Calculated properties

At the HSE06 on r²SCAN+rVV10 geometries level, a free-standing (201) film of 3 cation layers cut from antipolar orthorhombic (Pbca) HfO2 (indexed on a 10.0 × 5.2 × 5.0 Å cell, bare) (remark: not checked against measurements; the film left that phase as it relaxed, and what it became depends on the search) shows a slab energy in excess of the bulk crystal divided by the total area of both surfaces of 1.383 J/m^2, an energy above the bulk monoclinic (P21/c) polymorph of 1122.2 meV per cation and a magnitude of the vacuum-level offset between the two faces of 0.00 eV.

At the r²SCAN-D4//ωB97X-D3(BJ) level, the gas-phase dissociation ZnEt(OEt) → Zn(OEt) + C2H5 (remark: not checked against measurements) shows a dissociation energy at 0 K of 2.72 eV.